Computed values

We ran r²SCAN on r²SCAN+rVV10 geometries on one triplet O2 molecule in Al₂SiO₅ glass (site: one cell's bottleneck, ring: 3 Al, 4 Si, 7 O, center to nearest atom of undisturbed glass: 1.56 Å, shortest contact: O–O 2.28 Å) (remark: not checked against measurements; a learned potential made the glass; bonds of the glass change; the search can miss sites where the gas takes an electron or reacts; counted from a lower form of the glass) and found that its migration energy E_m (deepest site to the peak of the lowest-barrier path across the glass) is 2.17 eV.
When one H2 molecule in TiSi₂O₆ glass is calculated with PBE0-D3(BJ) on r²SCAN+rVV10 geometries (remark: not checked against measurements; a learned potential made the glass; in some cells counted from a lower form of the glass), the activation energy for diffusion, from the most stable site to the top of the easiest path through the glass (median of 5 cells) is 0.49 eV.
We ran r²SCAN on r²SCAN+rVV10 geometries on one Kr atom in amorphous Si2N2O (at one cell's bottleneck, in a ring of 6 Si, 3 N and 3 O atoms, centred 1.46 Å from the nearest atom of the undisturbed glass, closest contact Kr to Si 2.24 Å) (remark: not checked against measurements; a learned potential made the glass; bonds of the glass change; counted from a lower form of the glass) and found that its migration energy E_m (deepest site to the peak of the lowest-barrier path across the glass) is 6.93 eV.
We ran r²SCAN on r²SCAN+rVV10 geometries on one CH4 molecule in H-containing amorphous SiBCN (8 at.% H, simulated as Si₂₈B₂₄N₅₄C₈H₁₀) (remark: not checked against measurements; the glass is a bond-switching model; for the intact gas, which may also react with the glass; in some cells counted from a lower form of the glass) and found that its activation energy for diffusion, from the most stable site to the top of the easiest path through the glass (median of 5 cells) is 2.25 eV.
We ran rev-vdW-DF2 on r²SCAN+rVV10 geometries on one NO molecule in organosilicate glass (SiCOH) with CH2 as a quarter of its bridges (modelled as Si32C16O48H32) (remark: not checked against measurements; the glass is a bond-switching model; the search can miss sites where the gas takes an electron or reacts; in some cells a lower site may be missing) and found that its activation energy for diffusion, from the most stable site to the top of the easiest path through the glass (median of 5 cells) is 0.75 eV.
When one H2O molecule in HfAl₂O₅ glass is calculated with r²SCAN on r²SCAN+rVV10 geometries (remark: not checked against measurements; a learned potential made the glass; for the intact gas, which may also react with the glass; may be too low, as a cell with no path isn't counted; in some cells counted from a lower form of the glass, or the gas reacts beyond the saddle), the activation energy for diffusion, from the most stable site to the top of the easiest path through the glass (median of 2 cells) is 2.53 eV.
We ran r²SCAN+rVV10 on one H2O molecule in Ga₂O₃ glass (at the bottleneck of one simulation cell, centered 1.86 Å from the nearest atom of the unperturbed glass, shortest guest–host contact H···O 1.37 Å) (remark: not checked against measurements; a learned potential made the glass; for the intact gas, which may also react with the glass; the gas reacts beyond the saddle; one of the path's saddles is unconfirmed, so the barrier may be too low; a lower site may be missing) and found that its migration energy E_m (deepest site to the peak of the lowest-barrier path across the glass) is 2.61 eV.
We ran PBE0-D3(BJ) on r²SCAN+rVV10 geometries on one H2 molecule in InGaZnO₄ glass (remark: not checked against measurements; a learned potential made the glass; for the intact gas, which may also react with the glass; in some cells the energy may include a settling of the glass, or a lower path may be missing, or the gas reacts beyond the saddle) and found that its activation energy for diffusion, from the most stable site to the top of the easiest path through the glass (median of 5 cells) is 1.59 eV.